Calculated properties

Cu2GeSSe2 [Cmc2_1, no. 36], shear strain of +3.38% between the [100] and [010] directions by DFT-HSE06 -> theoretical bandgap 1.13 eV